Simulation summary

A Ga atom (bonded to 1 O at 1.81 Å and 3 As at 2.55 to 2.65 Å; bonded to the added O; 2.0 Å into the In0.5Ga0.5As from the interface) at an As dangling bond (backed by one Al, one Ga and one In) with O in place of the As (charge 0; 0.7 Å into the In0.5Ga0.5As from the interface) in a stack of Al2O3/As-terminated In0.5Ga0.5As(001) was studied in r2SCAN ΔSCF on HSE06 geometries (remark: atoms' shifts narrowly missed their lab check; one small model of the interface; the alloy is an ordered stand-in), where its Ga 2p CLS vs. the same atom with the defect absent equals -0.07 eV.
The nearest metal to an H on metal at an O vacancy holding one H (charge -1; with two electrons trapped on metals) in amorphous indium gallium zinc oxide with an atomic ratio of In:Ga:Zn = 2:3:1 was studied in r2SCAN ΔSCF (remark: not checked against measurements; a learned potential made the glass; without the cell's charged background, about 0.2 eV higher per unit of positive charge; most sites may ionize in a larger cell; some sites aren't minima in HSE06; some sites include a lasting rearrangement of the glass; most sites are probably less stable than at charge +1), where its Ga 2p core-level shift (CLS) averaged over 21 Ga sites and referenced to the mean Ga binding energy in the defect-free film equals -0.17 eV, its min. ΔBE(Ga 2p) (21 Ga sites, vs. mean Ga BE of the defect-free film) equals -0.70 eV, its E_b(Ga 2p, highest of 21 Ga sites) − E_b(Ga 2p, defect-free film mean) equals 0.34 eV, its average Ga 2p BE shift for the 11 sites with 3 O and 1 H nearest neighbors (vs. the Ga mean in the defect-free film) equals 0.02 eV and its average Ga 2p BE shift for the 10 sites with 4 O and 1 H nearest neighbors (vs. the Ga mean in the defect-free film) equals -0.38 eV.
Within LAK ΔSCF on r2SCAN geometries, a Ga atom (with a share of the trapped electrons; neighbours O at 1.84, 1.87 and 1.87 Å; nearest metal In at 2.60 Å; 3.5 Å from the defect) at an O vacancy holding one H (charge -1; as H on metal; the missing O was bonded to 4 In; nearest metals In at 2.2 Å, In at 2.3 Å, In at 2.5 Å, In at 2.6 Å and Ga at 3.5 Å) in amorphous indium gallium zinc oxide with an atomic ratio of In:Ga:Zn = 3:1:1 (remark: not checked against measurements; a learned potential made the glass; it may ionize in a larger cell; metals trap two of the electrons, and in HSE06 such forms are almost never as stable as charge +1; without the cell's charged background, about 0.2 eV higher per unit of positive charge) is found to have a ΔE_B(Ga 2p) with respect to the pristine-film Ga average of -0.42 eV.
Within PBEsol ΔSCF on r2SCAN geometries, a H interstitial neighboring a Sb-site vacancy (H_i–V_Sb) in gallium antimonide (charge 0, atom: Ga with 3 Sb at 2.61 Å, 3.1 Å from the defect) (remark: such values missed their lab check, which had only other elements; one k-point can split like atoms by about 0.3 eV; less sure, as charge may have moved towards the hole) is found to have a ΔE_B(Ga 2p) relative to the perfect crystal of 0.22 eV.
A Ga atom (neighbours O at 1.83, 1.87 and 1.96 Å; H at 1.53 Å; nearest metal In at 3.04 Å; 1.53 Å from the defect) at an O vacancy holding two H (charge 0; as two H on metals; the missing O was bonded to 2 In and 2 Ga; nearest metals Ga at 1.8 Å, In at 2.3 Å, Ga at 2.5 Å, In at 2.6 Å and Ga at 3.5 Å) in amorphous In-Ga oxide (In:Ga = 3:1) was studied in LAK ΔSCF on r2SCAN geometries (remark: not checked against measurements; a learned potential made the glass), where its ΔE_B(Ga 2p) with respect to the pristine-film Ga average equals -0.37 eV.
Within LAK ΔSCF on r2SCAN geometries, the nearest metal to an H on metal at an O vacancy holding two H (charge +2) in amorphous indium gallium zinc oxide with an atomic ratio of In:Ga:Zn = 1:4:1 (remark: not checked against measurements; a learned potential made the glass; without the cell's charged background, about 0.2 eV higher per unit of positive charge; some sites include a lasting rearrangement of the glass) is found to have a Ga 2p core-level shift (CLS) averaged over 7 Ga sites and referenced to the mean Ga binding energy in the defect-free film of 0.11 eV, a min. ΔBE(Ga 2p) (7 Ga sites, vs. mean Ga BE of the defect-free film) of -0.31 eV and an E_b(Ga 2p, highest of 7 Ga sites) − E_b(Ga 2p, defect-free film mean) of 0.49 eV.
A metal with a share of the trapped electrons at an O vacancy holding one H (charge -1; with two electrons trapped on metals) in amorphous InGaZnO4 (cooled at 3 K/ps) was studied in LAK ΔSCF on r2SCAN geometries (remark: not checked against measurements; a learned potential made the glass; without the cell's charged background, about 0.2 eV higher per unit of positive charge; some sites may ionize in a larger cell; some sites include a lasting rearrangement of the glass; most sites are probably less stable than at charge +1), where its Ga 2p core-level shift (CLS) averaged over 24 Ga sites and referenced to the mean Ga binding energy in the defect-free film equals -0.54 eV, its min. ΔBE(Ga 2p) (24 Ga sites, vs. mean Ga BE of the defect-free film) equals -1.01 eV, its E_b(Ga 2p, highest of 24 Ga sites) − E_b(Ga 2p, defect-free film mean) equals -0.17 eV, its In 3d core-level shift (CLS) averaged over 23 In sites and referenced to the mean In binding energy in the defect-free film equals -0.32 eV, its min. ΔBE(In 3d) (23 In sites, vs. mean In BE of the defect-free film) equals -0.61 eV and its E_b(In 3d, highest of 23 In sites) − E_b(In 3d, defect-free film mean) equals 0.14 eV.
Within r2SCAN ΔSCF, a Ga atom (with a share of the trapped electrons; neighbours O at 1.85 and 1.88 Å; H at 1.60 Å; nearest metal In at 2.57 Å; 1.27 Å from the defect) at an O vacancy with one H 2.4 Å away (charge -1; as H on metal; the missing O was bonded to 1 In and 2 Ga; the metals nearest to the vacant site are Ga at 1.3 Å, In at 1.9 Å, Ga at 2.2 Å, Ga at 3.6 Å and In at 3.6 Å) in indium gallium oxide (amorphous, 1 In per 1 Ga) (remark: not checked against measurements; a learned potential made the glass; metals trap two of the electrons, and in HSE06 such forms are almost never as stable as charge +1; without the cell's charged background, about 0.2 eV higher per unit of positive charge) is found to have a ΔE_B(Ga 2p) with respect to the pristine-film Ga average of -0.71 eV.